First-principles data

Crystal & System & Functional & Remark & Result \\
\hline
an O vacancy with added F near the interface of SiO2 on Si0.75Ge0.25(001) strained to Si & 0.3 Å into the Si0.75Ge0.25 from interface 1 & DFT-HSE06 & one site in one model; a metastable level; this method missed its lab check & transition level above valence band of Si0.75Ge0.25 (+1/0) 0.75 eV; transition level above valence band of Si0.75Ge0.25 (0/-1) 0.61 eV \\
Au on Si's site near the interface of pseudomorphic Si0.75Ge0.25 on Si(001) & 2.1 Å into the Si0.75Ge0.25 from interface 1, at a site bonded to 4 Si & DFT-r2SCAN & one site in one model & transition level above valence band of Si0.75Ge0.25 (0/-1) 0.22 eV \\